Computed values

[rev-vdW-DF2//r²SCAN+rVV10] otherwise clean InP(110), reaction SH* → S* + H* (decomposition of an adsorbed fragment; the group's H moves to a surface P atom that is three or more bonds from its site, and its S atom bonds to a surface In atom that is two bonds from its site) at two bonded surface atoms (In-SH and P-H), 1.47 nm² cell (remark: not checked against measurements): reaction energy = 0.42 eV, ΔE_rxn, product at the best site found = 0.36 eV
[optB88-vdW//rev-vdW-DF2] elementary step Pt(CH2CHCH2)* + O* → Pt(CH2CHCH)* + OH* on Pt(111) (remark: this method puts whole depositions too far uphill): reaction energy relative to isolated adsorbed species, without coadsorbate interactions = 0.32 eV
[RPBE//r²SCAN+rVV10] OH-covered a-SiO2 with 4.1 OH nm⁻², reaction O-H* + O-Cu(acac)* → (O)2Cu* + Hacac (later ligand exchange; following O-H* + Cu(acac)2 → O-Cu(acac)* + Hacac; the grafted Cu is bonded to one O and one OH of the surface), 1.45 nm² slab cell (remark: not checked against measurements; may be largely strain; one patch of a glass that a learned potential made): reaction energy including product desorption = 1.11 eV, E_rxn, adsorbed final state, no desorption = 0.79 eV, energy needed to release the adsorbed product into the gas phase = 0.32 eV
[r²SCAN+rVV10//rev-vdW-DF2] the reaction CH3OH* → CH3* + OH* on Mo(110) precovered with 7.1 CO per nm², 1.12 nm² cell (remark: not checked against measurements): reaction energy relative to isolated adsorbed species, without coadsorbate interactions = -1.53 eV
[r²SCAN+rVV10] H/Si(110) at a coverage of one H on each first-layer Si, reaction Si-H* + Ti(NMe2)4 → Si-Ti(NMe2)3* + HNMe2 (ligand exchange on a hydrogen-ended surface), periodic cell with a 1.25 nm² cross section (remark: not checked against measurements): ΔE from infinitely separated reactants to infinitely separated products = 0.13 eV
[rev-vdW-DF2] reaction Ir(EtCp)(cod)* → Ir(cyclo[CH2CH2CHCHCH2CHCHCH])(EtCp)* + H* on Ir(100), cod: 1,5-cyclooctadiene (remark: this method puts whole depositions too far uphill; an adsorbate's ring lies on the surface, and has nearly left its metal): reaction energy relative to isolated adsorbed species, without coadsorbate interactions = -3.13 eV
[RPBE//rev-vdW-DF2] the reaction CoCl2* → CoCl* + Cl* on Co/Si-terminated CoSi(100) precovered with 6.8 CH3 per nm², 1.17 nm² cell (remark: this method puts whole depositions too far uphill; the layer rearranges into a higher form than its reference, and a lower one may exist): reaction energy relative to isolated adsorbed species, without coadsorbate interactions = -0.33 eV
[rev-vdW-DF2] elementary step Al(CH3)F* → AlF* + CH3* on RuAl(110) with mixed Al/Ru termination (remark: this method puts whole depositions too far uphill): reaction energy relative to isolated adsorbed species, without coadsorbate interactions = -0.24 eV
[RPBE//rev-vdW-DF2] reaction Ta((CH3)3CN)(N(CH3)2)3(NH3)* → Ta((CH3)3CN)(N(CH3)2)2(NH3)* + N(CH3)2* on N-terminated ε-TaN(10-11) (remark: this method puts whole depositions too far uphill; a pose with a barely broken bond is lower): reaction energy relative to isolated adsorbed species, without coadsorbate interactions = -2.36 eV
[RPBE//rev-vdW-DF2] NiSi(010) surface step SiF3CH3(ad) → SiF2CH3(ad) + F(ad) (Ni/Si-terminated, cell edges b < a < c) (remark: not checked against measurements): reaction energy relative to isolated adsorbed species, without coadsorbate interactions = -0.31 eV
[optB88-vdW//rev-vdW-DF2] CH3CH(CH3)NH2(ads) → CH3CH(CH3)NH(ads) + H(ads) on CoSi2(110) with mixed Co/Si termination (remark: not checked against measurements): reaction energy relative to isolated adsorbed species, without coadsorbate interactions = -0.39 eV
[r²SCAN+rVV10] fluorinated (0001)-oriented alpha-phase Al2O3, fluorine areal density 15.3×10¹⁴ cm⁻², ligand transfer F* + AlCl2(CH3) → Cl* + AlFCl(CH3), which hands Cl to a top Al atom (originally bonded to 3 O and 3 F), lateral cell area of 1.37 nm² (remark: not checked against measurements; a surface atom is also pulled from its site; the product has a lower form): ΔEr from isolated reactants to desorbed products = 2.63 eV, energy of the desorbed gaseous product relative to its adsorbed state = 1.83 eV
[HSE06-D3(BJ)//r²SCAN+rVV10] a-InGaZnO4 surface with an areal OH density of 6.9 × 10¹⁴ cm⁻², reaction O-H* + O-TiCl3* → (O)2TiCl2* + HCl (later ligand exchange; following O-H* + TiCl4 → O-TiCl3* + HCl; the grafted Ti is bonded to one O and one OH of the surface), periodic cell with a 1.16 nm² cross section (remark: not checked against measurements; one patch of a glass that a learned potential made): ΔE_rxn (to separated products) = 0.77 eV, E_adsorbed products − E_reactants, before desorption = 0.35 eV, energy change on desorption of the product molecule (adsorbed → gas) = 0.41 eV
[RPBE//rev-vdW-DF2] the reaction MoBr4* + SiH3* → MoBr3* + SiH3Br* on Mo/Si-terminated tetragonal MoSi2(110) (remark: this method puts whole depositions too far uphill): reaction energy relative to isolated adsorbed species, without coadsorbate interactions = 0.36 eV
[RPBE//r²SCAN+rVV10] Si0.5Ge0.5(100)-(2×1) with its dimer atoms each bearing one H, etch step F2(g) → 2 F (together on the site's own Si), with the surface's Ge-Si and Si-H parted, and Ge-H formed (the first reaction of F2 near the Si-Ge dimer bond of (*Ge)2(*GeH)SiH), near the site: one Ge atom starts bonded to H at 1.54, Si at 2.40, Si at 2.41, Si at 2.44 Å, 1.22 nm² cell (remark: not checked against measurements; one random arrangement of the alloy; other bonds change too): product energy with respect to the separated reactants = -6.42 eV
[r²SCAN+rVV10//rev-vdW-DF2] the reaction Al(CH3CH(CH2)CH3)2Cl* → Al(CH3CH(CH2)CH3)Cl* + CH3CH(CH2)CH3* on Al/Cu-terminated η2-CuAl(001) (axes b < c < a) (remark: this method puts whole depositions too far uphill): reaction energy relative to isolated adsorbed species, without coadsorbate interactions = -0.04 eV